{"compound": "GaCrS2Br2", "space_group": "Pmm2", "method": "HSE06", "net magnetization [μB per atom]": 0.50}